Simulation summary

compound	symmetry	system	method	remark	electronic density of states near the Fermi level (within about 0.4 eV) [states/eV per atom]
CaMnCoP2	I-4m2	neutral Co-on-Mn antisite, 25-atom cell	GGA-PBE	-	0.545
IrRhAl4	I4/mmm	neutral rhodium-site vacancy (VRh), supercell of 24 atoms	GGA-PBE	-	0.400
Co2ZrSi2	I4/mmm	neutral zirconium antisite on the cobalt site (ZrCo), supercell of 25 atoms	revPBE	-	0.544
PtSTe	P3m1	tellurium-site chlorine (ClTe), sublattice concentration 1/9	GGA-PBE	doubtful: it relaxed to a cell whose proportions differ from the given one's by over 8%	0.314
TaWSe4	P-6m2	neutral tantalum-site vacancy (VTa), supercell of 24 atoms	r2SCAN+rVV10	-	0.255
HfZr2TiN4	P4/mmm	-	LDA (VWN)	-	0.394
Si4CGe3	R3m	-	DFT-LDA	-	0.065
WMoN2	P6_3/mmc	tungsten-site antimony (SbW), sublattice concentration 1/8	WC	-	0.406